Computed values

- Al₃Sc (L12, Cu3Au structure type), Σ5 (210)[001] symmetric tilt GB, Cu on Sc site, 1.12 nm² per solute atom: r2SCAN (remark: not checked against measurements; the solute relaxes over 1 Å off that site) segregation energy from a substitutional site in bulk Al3Sc (negative if bound) (most stable site) -1.24 eV